Ca$_{2}$TiRh$_{3}$ in R$\bar{3}$m / RPA@r2SCAN (remark: doubtful: it includes the strain energy of another functional's geometry) / E$_{form}$ -0.44 eV atom⁻¹
Ti$_{2}$Ta$_{3}$V$_{3}$ in Immm / RPA@r2SCAN / E$_{form}$ 0.05 eV atom⁻¹
PbTi$_{4}$O$_{9}$ in C2 / MACE-MPA-0 (machine-learned potential) / E$_{form}$ -2.92 eV atom⁻¹
ordered Ta$_{0.25}$Nb$_{0.75}$N in P2$_{1}$/m / PBEsol / E$_{form}$ -1.20 eV atom⁻¹
GaBr$_{2}$I in C2/m / vdW-DF / E$_{form}$ -0.96 eV atom⁻¹
CdHg$_{3}$Zn$_{4}$S$_{8}$ in P3m1 / LDA (remark: doubtful: it includes the strain energy of another functional's geometry) / E$_{form}$ -0.57 eV atom⁻¹
RaAgSCl in P4/nmm / r2SCAN / E$_{form}$ -1.61 eV atom⁻¹
Pd5Co2Sn in I4/mmm / LDA (remark: doubtful: it includes the strain energy of another functional's geometry) / E$_{form}$ -0.16 eV atom⁻¹